{"formula": "•C≡Si3 center with H added close to the SiO2/4H-SiC{0001} interface of model 3", "case": "0.9 Å into the 4H-SiC from interface 2, the C face, (000-1), of 4H-SiC against SiO2", "xc": "HISS", "remark": "one site in one model; shallow levels aren't counted; a lower structure may be missing", "charge state stable throughout the bandgap of 4H-SiC [e]": 0.00}